CaYPt2 (Fm-3m), (110) surface, 7.3 Å film
functional: r²SCAN+SOC
remark: doubtful: it includes the strain energy of another functional's geometry
surface energy: 1.04 J/m²

TiBi2 (I4/mcm), (101) surface, 11.2 Å film
functional: r²SCAN
surface energy: 0.69 J/m²

Hg3Zn2SeTe4 (Imm2), (010) face, 6.6 Å slab
functional: LDA
remark: doubtful: it includes the strain energy of another functional's geometry
surface energy: 0.34 J/m²

WAlN2 (P3m1), (11-20) surface, 6.0 Å film
functional: HSE06
remark: doubtful: it includes the strain energy of another functional's geometry
surface energy: 1.64 J/m²

TiRuCoAl (F-43m), (110) face, 4.2 Å slab
functional: SevenNet-0 (machine-learned potential)
surface energy: 1.84 J/m²

Rh5Ni4 (I4/mmm), (001) face, 7.3 Å slab
functional: PBEsol
surface energy: 2.65 J/m²

BaGa2Al4 (Cmmm), (110) surface, 8.6 Å film
functional: LDA
surface energy: 0.83 J/m²

NbNi2 (Cmcm), (100) face, 7.8 Å slab
functional: LDA
remark: doubtful: it includes the strain energy of another functional's geometry
surface energy: 3.13 J/m²

RuPt2Au (R-3m), (11-20) surface, 5.5 Å film
functional: PET-OMAD-S (machine-learned potential)
surface energy: 2.10 J/m²

Pd2Au2Al (I4/mmm), (101) face, 8.6 Å slab
functional: SevenNet-0 (machine-learned potential)
surface energy: 1.34 J/m²

Ga2Al3P5 (R3m), (11-20) face, 7.7 Å slab
functional: r²SCAN
surface energy: 0.98 J/m²

Fe4CoAl (P4/mmm), (110) face, 7.9 Å slab
functional: PET-OMat-S (machine-learned potential)
surface energy: 2.21 J/m²